GGA-PBE gives trigonal Cd2SeTe (P3m1, no. 156) a lowest q = 0 optical phonon frequency ν_opt (minus sign if imaginary) of 31.19 1/cm.

PET-OMAD-S (machine-learned potential) predicts that trigonal AlInPSb (P3m1, no. 156) (+2.25% isotropic strain within the (11-20) plane) has a lowest q = 0 optical phonon frequency ν_opt (minus sign if imaginary) of 49.46 1/cm.

PET-MAD-S 1.6+D3(BJ) (machine-learned potential) predicts that rhombohedral Al2O3 (R3m, no. 160) (+1.2% uniaxial deformation along [0001]) has a lowest q = 0 optical phonon frequency ν_opt (minus sign if imaginary) of 228.7 1/cm.

PET-OMAD-S (machine-learned potential) predicts that monoclinic SnWSi (Cm, no. 8) has a lowest q = 0 optical phonon frequency ν_opt (minus sign if imaginary) of 75.17 1/cm.

vdW-DF predicts that tausonite (TiSrO3) (+1% uniaxial deformation along [001]) has a lowest q = 0 optical phonon frequency ν_opt (minus sign if imaginary) of -208.2 1/cm.

LDA gives rhombohedral Mg4SiGe (R-3m, no. 166) (+1.6% isotropic strain within the (0001) plane) (remark: doubtful) a lowest q = 0 optical phonon frequency ν_opt (minus sign if imaginary) of 87.47 1/cm.

PET-OMat-S (machine-learned potential) gives an atomically thin sheet of MoSTe (ε_biax = +1% in plane) a lowest q = 0 optical phonon frequency ν_opt (minus sign if imaginary) of 156.7 1/cm.

GGA-PBEsol predicts that BaCaTi2O6 (Fm-3m) (+1% biaxial strain in the (110) plane) has a lowest q = 0 optical phonon frequency ν_opt (minus sign if imaginary) of -177.9 1/cm.

PBE+D3(BJ) gives hexagonal TiTaSe4 (P-6m2, no. 187) a lowest q = 0 optical phonon frequency ν_opt (minus sign if imaginary) of 31.93 1/cm.

GGA-PBE predicts that AuAg2Sn (P3m1) has a lowest q = 0 optical phonon frequency ν_opt (minus sign if imaginary) of 31.80 1/cm.

PET-MAD-S 1.6 (machine-learned potential) gives tetragonal InAlY2N4 (I-4m2, no. 119) a lowest q = 0 optical phonon frequency ν_opt (minus sign if imaginary) of -302.1 1/cm.

GGA-PBE predicts that full-Heusler AlFe2V (-4.5% uniaxial deformation along [001]) has a lowest q = 0 optical phonon frequency ν_opt (minus sign if imaginary) of 230.7 1/cm.